ZrRh3B [#221] by r2SCAN meta-GGA → Vzz at the Zr nucleus 0.00 ×10²¹ V/m², Vzz at the Rh nucleus -3.69 ×10²¹ V/m², rhodium electric field gradient (EFG) asymmetry parameter 0.00, Vzz at the B nucleus 0.00 ×10²¹ V/m²
Tutton's salt Cs2Mn(SO4)2·6H2O by r2SCAN+U → C44 8.5 GPa, C55 12.5 GPa, C66 5.1 GPa, C15 -5.9 GPa, C25 0.3 GPa, C35 -4.1 GPa
Ti12PdZn3 [P4/mmm] by r2SCAN meta-GGA → plasma energy ħω_p 1.66 eV, root-mean-square Fermi velocity 1.43 ×10⁵ m/s, electrical resistivity times electron MFP 28.7 ×10⁻¹⁶ Ω m², ωp,min 1.35 eV, ωp,max 1.80 eV, product of bulk resistivity and mean free path (ρ0λ) along the optimal axis 24.8 ×10⁻¹⁶ Ω m²
Ca2Pt2Au [Immm] by r2SCAN meta-GGA → mean atomic volume 21.4 Å³ per atom
Na2BaUF8 [P1] by r2SCAN+U shifted to the HSE06 gap → direct absorption onset at α = 1 μm⁻¹ 5.00 eV, theoretical absorption onset energy minus bandgap 1.50 eV, direct absorption onset at α = 10 μm⁻¹ 7.10 eV, absorption coefficient at 589 nm from direct transitions 0.00 per μm, η_max of an ideal 0.5 μm thick solar cell (direct transitions only) 0.1 %
C15H12Cl2N2 [#2] by r2SCAN+rVV10 → mean Bader basin volume V_Bader of C 9.8 Å3, mean Bader basin volume V_Bader of H 6.3 Å3, mean Bader basin volume V_Bader of N 11.4 Å3, mean Bader basin volume V_Bader of Cl 30.3 Å3
Sr2Pd3AuBi4 [P-4m2] by r2SCAN+rVV10 → imaginary part of the interband dielectric function at 0.5 eV 64, imaginary part of the interband dielectric function at 0.75 eV 49, imaginary part of the interband dielectric function at 1 eV 30, imaginary part of the interband dielectric function at 1.25 eV 27, imaginary part of the interband dielectric function at 1.5 eV 15, imaginary part of the interband dielectric function at 2 eV 9.8
Sc3MnCu2 [#123] by r2SCAN meta-GGA → electron occupation of the 3d subshell per scandium atom 2.0, scandium 3d band centre (filled states only, Fermi level at zero) -1.78 eV, electron occupation of the 3d subshell per manganese atom 5.5, manganese 3d band centre (filled states only, Fermi level at zero) -3.15 eV, electron occupation of the 3d subshell per copper atom 9.7, copper 3d band centre (filled states only, Fermi level at zero) -3.38 eV